Simulation summary

* Cs$_2$I$_4$Mg in No. 139: DFT-LDA electron effective mass m* 0.40 m₀
* As1 Au1 K2 in #63: DFT (PBEsol) electron effective mass m* 0.27 m₀
* Mg$_2$S$_3$TeZn$_2$ in No. 156: SCAN+rVV10 electron effective mass m* 0.20 m₀
* ordered In$_{0.8}$Al$_{0.2}$P in No. 119: LAK electron effective mass m* 0.15 m₀
* S$_2$TeZn$_3$ in No. 186: DFT (PBEsol) (remark: doubtful: the gap is so narrow that the bands may be inverted) electron effective mass m* 0.11 m₀
* Cd$_5$Se$_2$Te$_4$Zn in No. 156: r2SCAN meta-GGA electron effective mass m* 0.10 m₀
* Rb₃AlGa₂Bi₃H₃ in R3, No. 146: TASK electron effective mass m* 0.06 m₀
* ordered In$_{0.2}$Al$_{0.8}$P in No. 44: rev-vdW-DF2 (remark: doubtful) electron effective mass m* 0.35 m₀
* Al$_2$As$_3$Ga$_4$P$_3$ in No. 156: HISS (remark: doubtful) electron effective mass m* 0.50 m₀
* Ag$_3$AuCsRbSb$_2$ in No. 8: optB86b-vdW (remark: doubtful) electron effective mass m* 0.30 m₀
* FrCsRb2Pt2H4 in Amm2: r2SCAN meta-GGA electron effective mass m* 0.46 m₀
* AlGaO$_8$V$_2$ in No. 12: PBEsol+U (remark: doubtful) electron effective mass m* 4.64 m₀